Within LAK on r²SCAN geometries, an O atom (bonded to 5 Zn at 2.05 to 2.36 Å) in a-InZnO (In:Zn = 1:2) (defect-free, quenched sample 3) (remark: such values missed their lab check; a learned potential made the glass) is found to have a C_Q(¹⁷O) of -2.66 MHz.
An O atom (bonded to 1 In and 3 Ga at 1.86 to 2.39 Å) in a-InGaO (In:Ga = 1:2) (defect-free, quenched sample 7) was studied in LAK on r²SCAN geometries (remark: such values missed their lab check; a learned potential made the glass), where its C_Q(¹⁷O) equals 3.65 MHz.
Within LAK on r²SCAN geometries, an O atom (bonded to 1 In, 2 Ga and 1 Zn; 2.37 Å from the defect) at an O vacancy (charge +2; the missing O was bonded to 1 In, 2 Ga and 1 Zn; nearest metals Ga at 1.9 Å, Zn at 2.2 Å, In at 2.3 Å, Ga at 2.4 Å and Ga at 3.5 Å) in amorphous mixed oxide of indium, gallium and zinc in the atomic proportions 1:4:1 (remark: such values missed their lab check; a learned potential made the glass; includes a lasting rearrangement of the glass) is found to have a C_Q(¹⁷O) of 3.02 MHz.
Within LAK on r²SCAN geometries, an O atom (bonded to 2 In and 2 Zn; 3.44 Å from the defect) at an O vacancy with one H 3.5 Å away (charge -1; as H on metal; the missing O was bonded to 1 In and 2 Ga; the metals nearest to the vacant site are In at 1.5 Å, Ga at 1.7 Å, In at 2.6 Å, Ga at 2.9 Å and Ga at 3.2 Å) in amorphous mixed oxide of indium, gallium and zinc in the atomic proportions 1:2:1 (remark: such values missed their lab check; a learned potential made the glass; metals trap two of the electrons, and in HSE06 such forms are almost never as stable as charge +1) is found to have a C_Q(¹⁷O) of -2.07 MHz.
An O atom (bonded to 1 In, 1 Ga and 1 Zn; 2.86 Å from the defect) at an O vacancy with one H 2.9 Å away (charge -1; as H on metal; the missing O was bonded to 3 In; the metals nearest to the vacant site are In at 1.9 Å, In at 1.9 Å, In at 2.0 Å, Zn at 2.9 Å and Ga at 3.5 Å) in a-InGaZnO₄ cooled at a rate of 3 × 10¹² K/s was studied in HSE06 on r²SCAN geometries (remark: such values missed their lab check; a learned potential made the glass; metals trap two of the electrons, and in HSE06 such forms are almost never as stable as charge +1; includes a lasting rearrangement of the glass), where its C_Q(¹⁷O) equals 5.20 MHz.
An O atom (bonded to 1 In and 3 Zn; 3.97 Å from the defect) at interstitial H (charge -1; as a hydroxyl; nearest metals Zn at 2.4 Å, Zn at 2.4 Å, In at 2.6 Å, Zn at 2.7 Å and In at 2.9 Å) in a-InZnO (In:Zn = 1:5) was studied in r2SCAN (remark: such values missed their lab check; a learned potential made the glass; it may ionize in a larger cell; metals trap two of the electrons, and in HSE06 such forms are almost never as stable as charge +1), where its C_Q(¹⁷O) equals 2.27 MHz and its electric-field-gradient (EFG) asymmetry η equals 0.50.
Within r2SCAN, an O atom (bonded to 2 In and 2 Ga; 3.59 Å from the defect) at an O vacancy (charge +2; the missing O was bonded to 2 In and 2 Ga; nearest metals In at 2.1 Å, Ga at 2.2 Å, In at 2.2 Å, Ga at 2.5 Å and Ga at 3.7 Å) in a-InGaO (In:Ga = 2:1) (remark: such values missed their lab check; a learned potential made the glass) is found to have a C_Q(¹⁷O) of 4.12 MHz and an electric-field-gradient (EFG) asymmetry η of 0.77.
Within r2SCAN, an O atom (bonded to 2 Ga and 2 Zn; 2.68 Å from the defect) at interstitial H (charge -1; as H on metal; nearest metals Ga at 1.7 Å, Zn at 1.8 Å, Ga at 2.2 Å, Zn at 3.0 Å and Ga at 3.1 Å) in a-GaZnO (Ga:Zn = 2:1) (remark: such values missed their lab check; a learned potential made the glass; usually not the lowest form at this charge) is found to have a C_Q(¹⁷O) of -1.94 MHz and an electric-field-gradient (EFG) asymmetry η of 0.86.
Within HSE06 on r²SCAN geometries, an O atom (bonded to 2 In and 2 Ga; 2.93 Å from the defect) at interstitial H (charge -1; as H on metal; nearest metals Ga at 1.5 Å, In at 2.3 Å, Ga at 3.4 Å, Ga at 3.7 Å and Zn at 3.8 Å) in amorphous In-Ga-Zn oxide (In:Ga:Zn = 3:2:1) (remark: such values missed their lab check; a learned potential made the glass; usually not the lowest form at this charge; includes a lasting rearrangement of the glass) is found to have a C_Q(¹⁷O) of 3.10 MHz.
An O atom (bonded to 3 In and 1 Ga; 2.98 Å from the defect) at an O vacancy holding one H (charge -1; as H on metal; the missing O was bonded to 3 In and 1 Zn; nearest metals In at 1.8 Å, In at 2.2 Å, Zn at 2.2 Å, In at 2.3 Å and Zn at 3.7 Å) in amorphous mixed oxide of indium, gallium and zinc in the atomic proportions 2:1:2 was studied in r2SCAN (remark: such values missed their lab check; a learned potential made the glass; it may ionize in a larger cell; metals trap two of the electrons, and in HSE06 such forms are almost never as stable as charge +1), where its C_Q(¹⁷O) equals -4.20 MHz and its electric-field-gradient (EFG) asymmetry η equals 0.57.
Within r2SCAN, an O atom (bonded to 2 In and 1 Zn; 3.60 Å from the defect) at interstitial H (charge +1; as a hydroxyl; nearest metals In at 2.5 Å, In at 2.7 Å, In at 2.8 Å, Zn at 2.9 Å and Zn at 3.1 Å) in amorphous mixed oxide of indium, gallium and zinc in the atomic proportions 2:1:3 (remark: such values missed their lab check; a learned potential made the glass) is found to have a C_Q(¹⁷O) of 4.62 MHz and an electric-field-gradient (EFG) asymmetry η of 0.61.
An O atom (bonded to 3 In and 1 Zn; 3.28 Å from the defect) at an O vacancy holding one H (charge +1; as H on metal; the missing O was bonded to 3 In and 1 Zn; nearest metals Zn at 2.0 Å, In at 2.1 Å, In at 2.2 Å, In at 2.8 Å and In at 3.5 Å) in a-InZnO (In:Zn = 2:1) was studied in HSE06 on r²SCAN geometries (remark: such values missed their lab check; a learned potential made the glass), where its C_Q(¹⁷O) equals 1.71 MHz.
Within LAK on r²SCAN geometries, an O atom (bonded to 2 Ga and 1 Zn at 1.86 to 2.02 Å) in a-GaZnO (Ga:Zn = 5:1) (defect-free, quenched sample 5) (remark: such values missed their lab check; a learned potential made the glass; the sign means little, as η is near 1) is found to have a C_Q(¹⁷O) of -4.13 MHz.
An O atom (neighbours Ga at 1.87 Å (which has 4 O), Ga at 1.88 Å (4 O), Ga at 1.91 Å (4 O); 2.2 Å from the defect) at an O vacancy holding one H (charge +1; as H on metal; the missing O was bonded to 3 Ga; nearest metals Ga at 2.0 Å, Ga at 2.0 Å, Ga at 2.2 Å, Ga at 3.1 Å and Ga at 3.3 Å) in amorphous Ga2O3 was studied in LAK on r²SCAN geometries (remark: such values missed their lab check; a learned potential made the glass), where its C_Q(¹⁷O) equals 6.65 MHz and its electric-field-gradient (EFG) asymmetry η equals 0.25.
An O atom (bonded to 3 In; 3.58 Å from the defect) at an O vacancy with one H 2.9 Å away (charge -1; as H on metal; the missing O was bonded to 2 In, 1 Ga and 1 Zn; the metals nearest to the vacant site are Ga at 1.6 Å, In at 1.9 Å, Zn at 2.3 Å, In at 2.3 Å and Zn at 3.0 Å) in amorphous In-Ga-Zn oxide (In:Ga:Zn = 2:1:1) was studied in LAK on r²SCAN geometries (remark: such values missed their lab check; a learned potential made the glass; it may ionize in a larger cell; metals trap two of the electrons, and in HSE06 such forms are almost never as stable as charge +1), where its C_Q(¹⁷O) equals 3.72 MHz.
Within r2SCAN, an O atom (neighbours Ga at 1.94 Å (which has 5 O), In at 2.12 Å (6 O), Ga at 2.14 Å (5 O), In at 2.25 Å (5 O); 3.74 Å from the defect) at an O vacancy holding one H (charge +1; as H on metal; the missing O was bonded to 1 In and 2 Ga; nearest metals Ga at 1.8 Å, In at 2.2 Å, Ga at 2.5 Å, Ga at 3.4 Å and Ga at 3.8 Å) in amorphous mixed oxide of indium, gallium and zinc in the atomic proportions 2:3:1 (remark: such values missed their lab check; a learned potential made the glass; the sign means little, as η is near 1) is found to have a C_Q(¹⁷O) of -2.46 MHz and an electric-field-gradient (EFG) asymmetry η of 0.97.
Within r²SCAN with semicore states, an O atom (bonded to 3 In at 2.03 to 2.16 Å) in amorphous mixed oxide of indium, gallium and zinc in the atomic proportions 10:1:1 (defect-free, quenched sample 6) (remark: such values missed their lab check; a learned potential made the glass) is found to have a C_Q(¹⁷O) of 4.25 MHz.
An O atom (bonded to 3 In and 1 Zn; 3.59 Å from the defect) at an O vacancy (charge +2; the missing O was bonded to 2 In and 2 Zn; nearest metals In at 2.4 Å, In at 2.7 Å, Zn at 2.7 Å, Zn at 2.7 Å and Zn at 2.7 Å) in amorphous In-Zn oxide (In:Zn = 1:1) was studied in r2SCAN (remark: such values missed their lab check; a learned potential made the glass), where its C_Q(¹⁷O) equals 0.97 MHz and its electric-field-gradient (EFG) asymmetry η equals 0.49.
An O atom (bonded to 1 Ga and 2 Zn; 3.77 Å from the defect) at interstitial H (charge -1; as a hydroxyl; nearest metals Zn at 2.2 Å, Zn at 2.4 Å, Zn at 2.4 Å, Zn at 2.4 Å and Zn at 2.8 Å) in amorphous Ga-Zn oxide (Ga:Zn = 1:5) was studied in HSE06 on r²SCAN geometries (remark: such values missed their lab check; a learned potential made the glass; it may ionize in a larger cell; metals trap two of the electrons, and in HSE06 such forms are almost never as stable as charge +1; includes a lasting rearrangement of the glass), where its C_Q(¹⁷O) equals 5.66 MHz.
Within HSE06 on r²SCAN geometries, an O atom (bonded to 2 Ga and 2 Zn; to 2 Ga and 1 Zn without the defect; 2.56 Å from the defect) at an O vacancy holding one H (charge -1; as H on metal; the missing O was bonded to 2 Ga and 2 Zn; nearest metals Zn at 1.3 Å, Ga at 1.9 Å, Ga at 2.4 Å, Zn at 2.5 Å and Zn at 2.9 Å) in amorphous mixed oxide of indium, gallium and zinc in the atomic proportions 1:1:4 (remark: such values missed their lab check; a learned potential made the glass; metals trap two of the electrons, and in HSE06 such forms are almost never as stable as charge +1) is found to have a C_Q(¹⁷O) of 4.07 MHz.
Within r²SCAN with semicore states, an O atom (bonded to 4 In at 2.06 to 2.35 Å) (the lower in coupling of 2 such) in amorphous In-Ga-Zn oxide (In:Ga:Zn = 4:1:1) (defect-free, quenched sample 5) (remark: such values missed their lab check; a learned potential made the glass) is found to have a C_Q(¹⁷O) of -3.07 MHz.
An O atom (bonded to 1 Ga and 2 Zn; 3.00 Å from the defect) at interstitial H (charge +1; as a hydroxyl; nearest metals Zn at 2.2 Å, Zn at 2.5 Å, Ga at 2.7 Å, Zn at 2.7 Å and Ga at 2.8 Å) in a-GaZnO (Ga:Zn = 1:1) was studied in LAK on r²SCAN geometries (remark: such values missed their lab check; a learned potential made the glass; includes a lasting rearrangement of the glass), where its C_Q(¹⁷O) equals 4.51 MHz.
Within r2SCAN, an O atom (bonded to 3 Ga; 2.75 Å from the defect) at interstitial H (charge -1; as H on metal; nearest metals In at 1.9 Å, Ga at 1.9 Å, Zn at 2.0 Å, Ga at 3.1 Å and Ga at 3.3 Å) in amorphous mixed oxide of indium, gallium and zinc in the atomic proportions 1:3:2 (remark: such values missed their lab check; a learned potential made the glass; usually not the lowest form at this charge) is found to have a C_Q(¹⁷O) of 5.85 MHz and an electric-field-gradient (EFG) asymmetry η of 0.39.
An O atom (bonded to 1 In, 1 Ga and 1 Zn; 3.39 Å from the defect) at an O vacancy holding one H (charge +1; as H on metal; the missing O was bonded to 4 In; nearest metals In at 2.1 Å, In at 2.3 Å, In at 2.3 Å, In at 2.5 Å and In at 3.1 Å) in amorphous mixed oxide of indium, gallium and zinc in the atomic proportions 3:1:1 was studied in r2SCAN (remark: such values missed their lab check; a learned potential made the glass), where its C_Q(¹⁷O) equals 4.33 MHz and its electric-field-gradient (EFG) asymmetry η equals 0.52.
Within LAK on r²SCAN geometries, an O atom (bonded to 3 In; 3.52 Å from the defect) at an O vacancy (charge +2; the missing O was bonded to 2 In and 1 Zn; nearest metals Zn at 2.3 Å, In at 2.3 Å, In at 2.5 Å, Zn at 3.0 Å and Zn at 3.1 Å) in a-InZnO (In:Zn = 5:1) (remark: such values missed their lab check; a learned potential made the glass) is found to have a C_Q(¹⁷O) of 4.61 MHz.
Within LAK on r²SCAN geometries, an O atom (bonded to 4 In at 2.11 to 2.30 Å) in In₂O₃ in the amorphous phase (defect-free, quenched sample 5) (remark: such values missed their lab check; a learned potential made the glass) is found to have a C_Q(¹⁷O) of 1.98 MHz.
Within HSE06 on r²SCAN geometries, an O atom (neighbours Ga at 1.89 Å (which has 3 O), Ga at 1.89 Å (5 O), Zn at 1.96 Å (4 O); 3.18 Å from the defect) at an O vacancy (charge 0; the missing O was bonded to 2 Ga and 1 Zn; nearest metals Zn at 1.5 Å, Ga at 1.9 Å, Ga at 2.4 Å, Ga at 2.9 Å and Zn at 3.2 Å) in a-GaZnO (Ga:Zn = 1:2) (remark: such values missed their lab check; a learned potential made the glass; includes a lasting rearrangement of the glass) is found to have a C_Q(¹⁷O) of 3.73 MHz and an electric-field-gradient (EFG) asymmetry η of 0.60.
Within r2SCAN, an O atom (bonded to 3 In; 2.79 Å from the defect) at two interstitial H from a split H2 (charge 0; as one H on metal and a hydroxyl; the metals nearest to either H are Zn at 1.7 Å, Zn at 2.0 Å, In at 2.5 Å, In at 2.6 Å and In at 2.6 Å) in amorphous In-Ga-Zn oxide (In:Ga:Zn = 5:1:3) (remark: such values missed their lab check; a learned potential made the glass) is found to have a C_Q(¹⁷O) of 5.12 MHz and an electric-field-gradient (EFG) asymmetry η of 0.51.
An O atom (bonded to 3 Ga at 1.85 to 1.95 Å) in a-InGaO (In:Ga = 1:5) (defect-free, quenched sample 7) was studied in LAK on r²SCAN geometries (remark: such values missed their lab check; a learned potential made the glass), where its C_Q(¹⁷O) equals 6.28 MHz.
An O atom (bonded to 1 In and 2 Zn; to 1 In and 3 Zn without the defect; 2.95 Å from the defect) at an O vacancy with one H 3.5 Å away (charge -1; as H on metal; the missing O was bonded to 1 In and 3 Zn; the metals nearest to the vacant site are Zn at 1.5 Å, Zn at 2.0 Å, Zn at 2.1 Å, In at 2.1 Å and In at 3.5 Å) in amorphous In-Zn oxide (In:Zn = 1:3) was studied in HSE06 on r²SCAN geometries (remark: such values missed their lab check; a learned potential made the glass; it may ionize in a larger cell; metals trap two of the electrons, and in HSE06 such forms are almost never as stable as charge +1), where its C_Q(¹⁷O) equals -3.14 MHz.
Within r2SCAN, an O atom (bonded to 2 In and 1 Ga; 2.67 Å from the defect) at interstitial H (charge -1; as H on metal; nearest metals In at 1.8 Å, In at 2.2 Å, In at 2.5 Å, Ga at 3.0 Å and Ga at 3.2 Å) in a-InGaO (In:Ga = 1:1) (remark: such values missed their lab check; a learned potential made the glass; usually not the lowest form at this charge) is found to have a C_Q(¹⁷O) of 4.85 MHz and an electric-field-gradient (EFG) asymmetry η of 0.43.
Within r2SCAN, an O atom (bonded to 1 In and 3 Zn; 2.51 Å from the defect) at an O vacancy with one H 2.5 Å away (charge -1; as H on metal; the missing O was bonded to 2 In and 2 Zn; the metals nearest to the vacant site are In at 1.6 Å, In at 1.9 Å, In at 2.5 Å, Zn at 2.5 Å and Zn at 2.8 Å) in amorphous mixed oxide of indium, gallium and zinc in the atomic proportions 5:1:6 (remark: such values missed their lab check; a learned potential made the glass; it may ionize in a larger cell; metals trap two of the electrons, and in HSE06 such forms are almost never as stable as charge +1; includes a lasting rearrangement of the glass) is found to have a C_Q(¹⁷O) of 2.30 MHz and an electric-field-gradient (EFG) asymmetry η of 0.78.